With r2SCAN-D4//ωB97X-D3(BJ), we obtain for the gas-phase reaction CH3C(O)OH + cyclo[NHSiH2NHSiH2] → CH3C(O)OSiH2NHSiH2NH2 (second reactant: a molecular model of a silazane ring of two Si; surface modeled: silicon nitride) (remark: not checked against measurements; a structure keeps a stray imaginary mode) an enthalpy change of the reaction at 298 K of -141.8 kJ/mol.
Calculations on wurtzite AlN with Mg on 16.7% of the cation sites and Ta on 8.33% of the cation sites ((0001) film at -2% biaxial strain, one quasi-random Al36Mg8Ta4N48 cell) with LDA (remark: the same calculation in HSE06 missed its lab check) yield a computed electronic band gap (counting any defect levels) of 1.75 eV.